Simulation summary

WF₆ on amorphous SiO₂ (4.1 F per nm²), 0.69 intact molecules per nm² by rev-vdW-DF2//r2SCAN+rVV10 (remark: not checked against measurements; one small patch, and a learned potential made the glass; the surface is metastable, as it has a lower form) -> E_slab+ads − E_slab − E_ads,free -0.39 eV
reaction MoO2(CH3C(O)CHC(CH2)O)(acac)* → MoO2(acac)* + CH3C(O)CHC(CH2)O* on Mo(111), acac: acetylacetonate by RPBE//rev-vdW-DF2 -> activation barrier relative to the adsorbed reactant 0.47 eV
gas-phase dissociative ionization e⁻ + MeOCH2CH2OMe → CH3OCH2CH2 + OCH3⁺ (rearranged) + 2 e⁻, parent molecule: 1,2-dimethoxyethane by r2SCAN-D4//ωB97X-D3(BJ) -> minimum energy thermochemically required for the reaction at 0 K 10.62 eV
anatase-phase TiO₂ in which 2 In and 1 Mo replace Ti atoms in a cell of 8 formula units, lowest in energy of the arrangements tried, cell shape and volume relaxed, space group P1, parent anatase cell axes with a ≤ b by r2SCAN+rVV10 (remark: not checked against measurements) -> lattice constant a 3.778 Å, length of lattice vector b 3.806 Å, c lattice parameter 10.212 Å, formula-unit volume 36.66 Å^3, maximum lattice angle deviation from 90° 2.5 deg